Computed values

[a mean-field microkinetic model on RPBE//rev-vdW-DF2 (worse than guessing on published processes)] thermal atomic layer deposition of Ru on Ru(0001) from RuCl4 and HCHO, with RuCl4 dosed first, doses: 10 Pa for 2 s then 100 Pa for 10 s, with 5 s purges (remark: this model missed its lab check; self-limited growth): net Ru growth per cycle (300 °C) = 0.56 atoms/nm²